alpha-aluminium oxide, aluminum-site indium, spin magnetic moments of 1 and 0 μB in charge states +1 and 0, respectively; HSE06 (remark: from an extrapolated curve; such barriers missed their lab check, and real ones can be far lower); classical activation energy for hole capture at charge 0, from the CC diagram 0.15 eV; Marcus-theory energy barrier to hole capture, initial charge 0 0.18 eV
Ge4SeS3 [P-1], Pt on Ge's site, an ordered alloy, on the 2i site with 2 S + 1 Se neighbours at a mean 2.48 Å; DD-RSH-CAM (remark: a further charge may be stable); lower limit of the stable charge states -2 e